DFT results

At the DD-RSH-CAM level, Re on Sb's site in orthorhombic Sb2Se3 (Pnma) (on the 4c site with 5 Se neighbours at a mean 2.84 Å) (remark: this charge state isn't settled) shows a dNN(Re–Se) at q = 0 of 2.40 Å, an off-center distance of the Re dopant, charge state 0 of 0.28 Å, a dNN(Re–Se) at q = -1 of 2.40 Å and an off-center distance of the Re dopant, charge state -1 of 0.27 Å.